First-principles data

At the r2SCAN level, a neutral Ni-on-Fe antisite (next to 2 Co, 4 Fe, 5 Ni and 1 Pd) in Fe6Co2PdNi3 (space group P2/m) (24-atom cell, from the pure elements) (remark: doubtful: it includes the strain energy of another functional's geometry) shows a formation enthalpy of -0.14 eV.

At the HSE06 level, neutral Rh_Mg (12-fold site) in RhZrMg2 (space group C2/m, no. 12) (32 atoms per supercell, pure elements as reference) (remark: doubtful: it includes the strain energy of another functional's geometry) shows a formation enthalpy of -0.65 eV.

According to r²SCAN+SOC, neutral Ca_i in La3CaTe4 (space group Cmmm, no. 65) (32 atoms per supercell, pure elements as reference) (remark: doubtful: it includes the strain energy of another functional's geometry) has a formation enthalpy of 2.93 eV.

At the PET-OMat-S+D3(BJ) (machine-learned potential) level, a neutral Zn-on-Cd antisite (site 2 of 2) in Cd2ZnS3 (space group Pmn21) (24-atom cell, from the pure elements) shows a formation enthalpy of -0.28 eV.